compound, symmetry, system, theory, VBM depth below vacuum [eV], lab value
γ-InSe, -, "2D sheet, 1L", PBE+D4, 6.0, -
SnO2, "P3121, #152", "(0001) surface, 10.4 Å thick layer", HSE06+D3(BJ), 8.5, SnO2 (P42/mnm): ionisation energy = 8.6 eV